Q: What does r2SCAN+rVV10 give for a surface Zr atom (bonded to 6 O, and to O of the adsorbate; 1.3 Å below the adsorbate-free surface's top heavy atom; one of 2 alike) beside reacted acetic acid (split into C2H3O2 (on Zr) and H (on O)) on clean monoclinic ZrO2(-111) surface (adsorption density 0.75 nm⁻²) (remark: other products may be lower)?
A: The shortest bond length Zr-O is 2.06 Å, the longest bond length Zr-O is 2.23 Å and the bond length Zr-O (to the adsorbate) is 2.19 Å.